Calculated properties

Li2Fe3RuO8 (C2/m); r2SCAN+U; net moment 0.1 μB/atom
monoclinic Ni₄CrCl₁₀ (C2/m); r2SCAN+U+rVV10; net moment 0.3 μB/atom
TbTiSi (P4/nmm); r²SCAN; density 6.26 g/cm³; states at Fermi level 0.42 per eV per atom
rhombohedral AlP (R3m); r²SCAN; volume 21 Å³/atom
orthorhombic SrRuO₄ (Cmc2₁); r²SCAN; volume 14 Å³/atom
CsKAu3As2 (P-3m1); r2SCAN+rVV10; bulk modulus 21 GPa
tetragonal Pr₂MoO₆ (I4₁/acd); r²SCAN; shear modulus 50 GPa; Young's modulus 131 GPa
monoclinic AgTaO₂(TeO₃) (C2/m); r²SCAN; net moment 0.0 μB/atom
BeMnCl4 (Cmcm), double counting: following, kelvin: 600; PBEsol+DMFT at 600 K; magnetic ions' share of the states at the poorer edge of the gap by DMFT, taken as 0 if there is no gap or a wide band sets it 0.0 %; mean lasting moment of the Mn atoms by DMFT 4.9 μB
monoclinic CrV₂I₆ (C2/m); r2SCAN+rVV10 (remark: the magnetic order is undecided); largest atomic moment 3.69 μB; magnetisation 0.00 T; lead of parallel spins over the best other order -1 meV per magnetic atom
trigonal TlAu₃S₂ (P3̄m1); HSE; theoretical band gap 1.4 eV
cubic RuVSe (F4̄3m), double counting: fixed, kelvin: 600; PBEsol+DMFT at 600 K with a fixed double counting, paramagnetic; paramagnet's gap by DMFT 0.0 eV; mass enhancement by DMFT 1.6; electronic heat capacity coefficient γ by DMFT, per formula unit 9.1 mJ/(mol K²); paramagnet's largest lasting local moment along one axis by DMFT 0.7 μB; largest instantaneous local moment along one axis by DMFT 1.99 μB